Computed values

formula, system, method, remark, result
"TaN(10-11) surface reaction Ta(NH3)Cl4* → Ta(NH2)Cl4* + H* (ε phase, N-terminated slab)", -, r²SCAN+rVV10//rev-vdW-DF2, the same calculation in rev-vdW-DF2 missed its lab check, activation energy from the adsorbed reactant 1.19 eV
GeHCl⁺ formation from gas-phase GeHCl2 (e⁻ + GeHCl2 → GeHCl⁺ + Cl + 2e⁻), -, ωB97M-V//ωB97X-D3(BJ), not checked against measurements, 0 K thermochemical threshold energy 11.90 eV
Cl substituting for Co at the Σ5 (310)[001] symmetric tilt grain boundary in fluorite CoSi2, 1.12 at/nm² of solute, DFT-r2SCAN, not checked against measurements; a lower structure may exist, "most-stable-site segregation energy, bulk CoSi2 same-site reference, negative when bound -0.75 eV"
"aqueous conversion of [Zn(HO2)(H2O)5]⁺ (octahedral, singlet, ligand bound by 1 O, protonated at O) to [Zn(HO2)(H2O)4]⁺ (trigonal bipyramidal, singlet, ligand bound by 1 O, protonated at O)", "balanced by liquid water; ligand, in any protonation state: peroxide", LC-ωPBE-D3(BJ)/SMD//B3LYP-D4 with no outer waters, not checked against measurements, standard free energy change ΔG° at 25 °C -5.4 kJ/mol